* defect chalcopyrite Al2ZnTe4: r²SCAN+rVV10 and r²SCAN (remark: signs depend on the cell's orientation) piezoelectric strain coefficient (d14) 1.9 pC/N, piezoelectric strain coefficient (d15) 0.5 pC/N, piezoelectric strain coefficient (d31) 0.3 pC/N, piezoelectric strain coefficient (d36) 2.5 pC/N